Simulation summary

HfZr (P-6m2) / DFT-LDA (remark: without LO-TO splitting) / top zone-centre optical mode 144 cm^-1
Cu2 Ta1 (Immm) / DFT (PBEsol) (remark: without LO-TO splitting) / top zone-centre optical mode 215 cm^-1
Cu3 Fe1 Pd3 Pt1 (Pmm2) / SevenNet-0 (machine-learned potential) (remark: without LO-TO splitting) / top zone-centre optical mode 209 cm^-1
Co3 Cr2 Cu1 (P4/mmm) / SevenNet-0 (machine-learned potential) (remark: without LO-TO splitting) / top zone-centre optical mode 261 cm^-1